At the GGA-PBEsol level, the (110) facet of tetragonal Mo2IrCo [P4/mmm, no. 123] (7.6 Å film) shows a surface energy γ of 3.33 J/m2.

At the GGA-PBEsol level, the (110) facet of cubic TiPdCuIn [F-43m, no. 216] (11.1 Å film) shows a surface energy γ of 1.65 J/m2.

According to r²SCAN, the (110) facet of orthorhombic MgLa2O4 [Cmce, no. 64] (5.0 Å film) has a surface energy γ of 1.19 J/m2.

At the HSE level, the (010) facet of orthorhombic CaPdNiAl5 [Imm2, no. 44] (10.9 Å film) (remark: doubtful: it includes the strain energy of another functional's geometry) shows a surface energy γ of 1.40 J/m2.